Computed values

Compound; Space group; Functional; Result; lab value
Ar2LaInF6; Fm-3m; HSE06 hybrid DFT; E_form -2.72 eV atom⁻¹; -
defect chalcopyrite HgGa2Se4; I-4; HSEsol; magnetic moment 0.00 μB per atom; -
thallium gold fluoride (TlAuF4); I4/mcm; r2SCAN+rVV10; "G 8 GPa; Young's modulus of elasticity 21 GPa"; -
kesterite Cu2ZnGeS4; I-4; r2SCAN+rVV10; "theoretical density 4.46 g/cm³; E_coh per atom 3.86 eV atom⁻¹"; Cu2ZnGeS4 (tetragonal): density = 4.3561 g/cm³ (calculated from X-ray cell)
lutetium silver sulfide (LuAgS2); I41md; r2SCAN meta-GGA; "theoretical density 6.85 g/cm³; E_compound − E_competing phases 22 meV atom⁻¹; E_coh per atom 4.77 eV atom⁻¹"; -
francium lithium magnesium iodide (FrLiMgI4); P4/nbm; HSE06 hybrid DFT; calculated bandgap energy 4.82 eV; -
SrFe2Ni3 intermetallic; P6/mmm; r2SCAN meta-GGA; "theoretical density 6.94 g/cm³; E_compound − E_competing phases 108 meV atom⁻¹; E_coh per atom 4.16 eV atom⁻¹; DOS at EF 0.35 per eV per atom"; -
Fe2OBr4; P-1; r2SCAN+U+rVV10; average volume per atom 28.4 A^3/atom; -